{"formula": "Pt2Al3", "case": "(11-20) film, about 8 Å thick", "xc": "DFT-HSE06", "electron work function [eV]": 4.9}
{"formula": "MnFeNi2 (11-20)", "sg": "R3m", "case": "4.9 Å film", "xc": "DFT-PBEsol", "remark": "doubtful", "electron work function [eV]": 4.4}
{"formula": "LaFeIrSi2 (100)", "sg": "I-4m2", "case": "12.2 Å film", "xc": "r2SCAN+rVV10", "remark": "doubtful", "electron work function [eV]": 3.9}
{"formula": "Fe5Si (10-10)", "sg": "P-3m1", "case": "6.8 Å film", "xc": "EV93", "electron work function [eV]": 3.7}
{"formula": "ScFeSi (100)", "sg": "P4/nmm", "case": "7.8 Å film", "xc": "DFT-PBEsol", "electron work function [eV]": 4.1}
{"formula": "Sr4Mg3Zn2", "case": "thin (110)-oriented layer, about 8 Å thick (on the ordered crystal's own axes), with Cd for the outermost Zn", "xc": "DFT-PBEsol", "electron work function [eV]": 2.8}
{"formula": "Nb8Co (100)", "sg": "I4/mmm", "case": "19.2 Å film", "xc": "DFT-HSE06", "remark": "doubtful: the cells may be in different spin or electronic states, so their differences needn't come from the stated change", "electron work function [eV]": 3.6}
{"formula": "Ti2In2N (11-20)", "sg": "R-3m", "case": "7.8 Å film", "xc": "AM05", "electron work function [eV]": 3.3}
{"formula": "BaAgF6 (11-20)", "sg": "R-3m", "case": "11.3 Å film", "xc": "v2-sregTM", "electron work function [eV]": 7.7}
{"formula": "MgLaIrSi2 (100)", "sg": "I-4m2", "case": "8.2 Å film", "xc": "optB86b-vdW", "electron work function [eV]": 3.8}
{"formula": "CaNi4Ge6 (001)", "sg": "I-42m", "case": "8.7 Å film", "xc": "MVS", "electron work function [eV]": 4.7}
{"formula": "Sr4Ag (001)", "sg": "I4/m", "case": "6.0 Å film", "xc": "DFT-HSE06", "electron work function [eV]": 2.8}
{"formula": "Bi2Te3", "case": "As substituting for Te (site 2 of 3) in a sheet, 1 in 18", "xc": "DFT-r2SCAN", "electron work function [eV]": 5.3}
{"formula": "Zr2TiNi (110)", "sg": "P4mm", "case": "6.5 Å film", "xc": "vdW-DF3-opt2", "electron work function [eV]": 4.0}
{"formula": "MgCuAs (10-10)", "sg": "P63mc", "case": "17.7 Å film", "xc": "DFT-r2SCAN", "remark": "doubtful", "electron work function [eV]": 4.5}
{"formula": "TiCo4Ge6 (001)", "sg": "I-42m", "case": "12.7 Å film", "xc": "DFT-HSE06", "electron work function [eV]": 5.0}